Simulation summary

Within PBEsol+U+SOC, Ca2MnBr6 (R-3) is found to have a net magnetic moment μ of 0.56 μ_B/atom. Within DFT (PBEsol), HfFePtSi2 (I-4m2) is found to have a D(E) averaged from about 0.2 eV below to about 0.2 eV above EF of 0.439 states/eV per atom, a Voigt–Reuss–Hill shear modulus of 97.59 GPa, a Hill-averaged Young's modulus of 253.3 GPa, a second-order elastic constant C11 of 311.5 GPa, a second-order elastic constant C12 of 157.5 GPa and a second-order elastic constant C13 of 142.1 GPa. ZnMg3SeS2Te (Pmm2) (Pmm2 chemical order, 57% hetero-pairs) was studied in HSE06 hybrid DFT, where its unit cell dimension a equals 4.127 Å, its b equals 4.175 Å, its lattice constant c equals 11.67 Å, its density equals 3.378 g/cm3 and its mean nearest-neighbour (NN) spacing equals 2.490 Å. Within PET-MAD-S 1.6 (machine-learned potential), AlScAgLiSe4 (Aem2) is found to have an E_form of -1.14 eV per atom. Mn2CoSi (F-43m) was studied in PBEsol+DMFT, where its largest lasting magnetic moment of any d shell in the paramagnetic regime equals 3.071 μ_B and its max. instantaneous d moment equals 3.334 μ_B. Within DFT (PBEsol), SrFeAlSe4 (P4/nbm) (at 3 GPa) is found to have a unit cell dimension a of 7.464 Å, a lattice constant c of 5.936 Å, a density of 4.884 g/cm3, a mean nearest-neighbour (NN) spacing of 2.480 Å, a distance from aluminum to the closest atom in its first coordination shell of 2.398 Å and a distance from Al to its farthest first-shell neighbor of 2.398 Å. CaAuZn2Ge (I4mm) was studied in HSE06 hybrid DFT (remark: without LO-TO splitting), where its highest optical phonon frequency at Γ equals 217 cm-1. CaAu4In2 (I4/mmm) was studied in DFT (PBEsol), where its mean atomic volume equals 20.2 Å³/atom. Within SG4, GaHgSbSe (R3m) is found to have a Voigt–Reuss–Hill shear modulus of 22.36 GPa, a Hill-averaged Young's modulus of 58.45 GPa, a second-order elastic constant C11 of 81.98 GPa, a second-order elastic constant C12 of 33.04 GPa, a second-order elastic constant C13 of 31.78 GPa and a second-order elastic constant C33 of 99.46 GPa. Within PBEsol+SOC, Co7Cu (Fm-3m) is found to have a net magnetic moment μ of 1.40 μ_B/atom. Within rev-vdW-DF2, GaAgP2Se6 (P-31c) ((0001)-plane biaxial strain: -1%) is found to have an E_strained − E_unstrained of 1.824 meV atom⁻¹ and a direction-averaged in-plane stress σip (positive for tension) of -1.196 GPa. Within OFR2, CoSbTe (Pmn21) (lattice fixed to that of IrSbTe) is found to have a computed band-gap energy of 0.00 eV. Within HSE06 hybrid DFT, Ag3NO4 (P-43m) (remark: doubtful) is found to have a computed lowest direct bandgap of 2.370 eV. SnCuNi2 (Pmmn) was studied in HSE06 hybrid DFT (remark: doubtful: it includes the strain energy of another functional's geometry), where its energy per atom referenced to the Fm-3m structure equals 2.86 meV atom⁻¹. Within DFT-LDA, chlorine azide (Cmc21) (pressurized to 4 GPa) is found to have a computed band-gap energy of 1.97 eV. LiPt2Mn (Fm-3m) was studied in MS-B86bl (remark: not the ground state), where its net magnetic moment μ equals 1.11 μ_B/atom.